DFT (PBEsol) predicts that SiSn [P21, No. 4] has a polycrystalline transverse sound velocity of 2.258 km/s and a θD from the mean sound velocity of 261.4 K.
DFT (PBEsol) gives ZrFe6Si6 [P6/mmm] a magnetic moment per atom of 0.0 μB/atom.
r2SCAN meta-GGA gives BrFMg [P63/mmc, No. 194] (uniaxial [1-100] strain of +2.4%) a volume of 23 Å^3/atom.
vdW-DF-cx gives TlNaNiF4 [I4mm] a magnetic moment per atom of 0.3 μB/atom.
DFT (PBEsol) predicts that pyrite-type RuSe2 has a lowest optical-branch frequency at the BZ center (negative for an imaginary mode) of 135.7 cm⁻¹.
Measurements on O3RuSr (Pnma) at ambient pressure find a band gap of 0 eV (a metal, no gap). DFT (PBE) predicts that cubic O3RuSr (at 6 GPa) (remark: not the ground state) has a calculated band gap of 0.0 eV.
When SnO (P4/nmm) is measured, the band gap is 0.7 eV (indirect, approximate). HSE03 gives SnO [Cmce] (started as Cmc21) a calculated band gap of 1.9 eV.
DFT (PBE) gives Ag3Pt [Pm-3m, No. 221] (under biaxial strain of +1.5% in the (001) plane) (remark: doubtful) a N(E) within ~0.2 eV of EF of 0.279 states/eV per atom.
DFT (PBEsol) gives a sheet of CuBr (on the lattice of CuI) a lowest optical-branch frequency at the BZ center (negative for an imaginary mode) of -29.53 cm⁻¹.
DFT (PBE) predicts that BaCaO6Sn2 [Imm2, No. 44] (in the BaCaTi2O6 lattice) has a calculated band gap of 2.1 eV.
DFT (PBEsol) predicts that CuP2 [P21/c, No. 14] (remark: doubtful) has a harmonic mean of the directional hole effective masses of 0.449 m_0.
HSE06@PBE predicts that SnMgSiGeN4 [Cm] (+2% biaxial strain in the (001) plane) has a calculated band gap of 1.9 eV.